According to r2SCAN, orthorhombic RuNiNb2 [No. 51] (2/2 SL) has a density of 9.629 g/cm³, a mean distance to the nearest neighbour of 2.685 Å, a lattice constant a of 4.003 Å, a lattice constant b of 3.669 Å, a lattice constant c of 8.116 Å and a mean distance from Ru to its 14 nearest neighbours of 2.923 Å. According to r2SCAN, orthorhombic Hf2ScP [No. 63] has a density of 9.207 g/cm³, a mean distance to the nearest neighbour of 2.678 Å, a lattice constant a of 3.521 Å, a lattice constant b of 10.63 Å, a lattice constant c of 8.341 Å and a mean distance from P to its 9 nearest neighbours of 2.770 Å. At the r2SCAN level, Ag4Au2InSn [P3m1] (1 + 1 superlattice) shows a density of 11.46 g/cm³ and a mean distance from Sn to its 12 nearest neighbours of 3.083 Å. At the PBEsol level, tetragonal GaInHgS4 [No. 82] (1/1 SL) shows a density of 5.059 g/cm³, a mean distance to the nearest neighbour of 2.349 Å, a lattice constant a of 5.689 Å, a lattice constant c of 10.41 Å, a mean distance from In to its 4 nearest neighbours of 2.474 Å and a mean distance from Ga to its 4 nearest neighbours of 2.285 Å.